Computed values

Crystal; Symmetry; System; Functional; Remark; Electron band mass [m_0]
ClIIn2; Amm2; +3.6% biaxial strain in the (001) plane, other dimensions held; rVV10; -; 0.30
trigonal elemental selenium; -; -; DFT (LDA); -; 0.23
Zn2GaAl3O8; Cm; -1% uniaxial strain along [001]; vdW-DF-C09; -; 0.29
ScTaO4; P21; +3% biaxial strain in the (100) plane; DFT-PBEsol; -; 1.55
barium disulfide; C2/c; +4.5% shear strain between [100] and [010]; DFT-r2SCAN; doubtful; 0.46
AlGaPSb; I2_12_12_1; -; DFT-PBEsol; -; 0.09
In2Ga2SiO8; C2/m; -; DFT-PBE; -; 0.24
AlGa3O6; R3; on the lattice of Sc3AlO6; DFT (LDA); -; 0.21
matlockite (ClFPb); P4/nmm; -; WC; -; 0.45
hafnium zirconate; Pmmn; +1.6% biaxial strain in the (001) plane, other dimensions held; DFT-PBE; -; 0.95
O4SiSn; I-4; -; MS2; -; 0.59
stannic sulfide; -; 2D sheet; DFT-PBEsol; -; 0.37